First-principles data

With RPBE on rescaled r2SCAN geometries, we obtain for one oxygen atom introduced into the amorphous Ta39Al14N47 structure (mean over cells, most stable site half filled in equilibrium with ideal triplet O2 gas) (remark: not checked against measurements; a most stable site has a host atom moved to another place, and a lower one may have been missed; the glass itself settled at a site, which makes this unsure; a learned potential made the glass) a log₁₀(P_gas/1 bar) at T = 25 °C of -124.1, a log₁₀(P_gas/1 bar) at T = 100 °C of -97.2 and a log₁₀(P_gas/1 bar) at T = 400 °C of -49.6.